Calculated properties

Q: What does r²SCAN give for Ta3N5 in Cmcm?
A: The density is 9.95 g/cm³ and the cohesive energy is 7.25 eV/atom.
When it is measured, the density is 9.85 g/cm³.